{"compound": "ScAlO3 (scandium aluminate)", "space_group": "R3c", "method": "DFT (PBE)", "ΔHf [eV per atom]": -3.40}
{"compound": "iron cobalt silicide (FeCoSi4)", "space_group": "R-3m", "system": "neutral iron-on-cobalt antisite (Fe_Co), 24-atom cell", "method": "DFT (r2SCAN)", "near-Fermi-level density of states (DOS, window half-width ≈ 0.4 eV) [states/eV per atom]": 0.610}
{"compound": "Ti-Ta-Ru-Al compound TiTaRu4Al2", "space_group": "R-3m", "system": "(11-20) slab, 4.3 Å film", "method": "DFT (r2SCAN)", "remark": "doubtful", "near-Fermi-level density of states (DOS, window half-width ≈ 0.2 eV) [states/eV per atom]": 0.917}
{"compound": "InGaPAs", "space_group": "Cm", "system": "(010) surface, 8.2 Å film", "method": "PBE+D3", "remark": "doubtful: it includes the strain energy of another functional's geometry", "surface energy [J m⁻²]": 0.60}
{"compound": "fluorite-type Al2Cu", "method": "DFT (r2SCAN)", "near-Fermi-level density of states (DOS, window half-width ≈ 0.2 eV) [states/eV per atom]": 0.271, "avg. Fermi velocity vF [10⁵ m/s]": 11.82}
{"compound": "Mg2GeO4 (magnesium orthogermanate)", "space_group": "P-3m1", "system": "neutral magnesium vacancy (V_Mg) (site 2 of 2), 28-atom cell, from the pure elements", "method": "MACE-MPA-0 (machine-learned potential)", "energy of formation [eV]": 9.41}
{"compound": "face-centered cubic aluminum", "system": "(001) slab, 22.2 Å film", "method": "DFT (PBE)", "work function Φ [eV]": 4.31, "measured": "work function = 4.41 eV (fcc, (001) face)"}
{"compound": "Li3Sb (lithium antimonide)", "space_group": "P6_3/mmc", "system": "(11-20) slab, 4.6 Å film", "method": "PET-OMat-S (machine-learned potential)", "surface energy [J m⁻²]": 0.45}
{"compound": "LiMgAs", "space_group": "F-43m", "system": "(110) surface, 11.0 Å film", "method": "HSE06@PBE", "theoretical band gap [eV]": 2.06}
{"compound": "iron nickel boride (Fe2Ni2B3)", "space_group": "C2/c", "method": "DFT-LDA", "remark": "doubtful: it includes the strain energy of another functional's geometry", "ΔHf [eV per atom]": -0.26}
{"compound": "Ba-Mg compound BaMg2", "space_group": "P6_3/mmc", "system": "(10-10) slab, 17.0 Å film", "method": "DFT (r2SCAN)", "surface energy [J m⁻²]": 0.48}
{"compound": "spinel zinc orthostannate", "method": "DFT (PBEsol)", "polycrystalline longitudinal sound velocity [km/s]": 5.999, "transverse acoustic velocity vT in polycrystalline form [km/s]": 2.740, "Debye temperature (elastic) [K]": 406.7}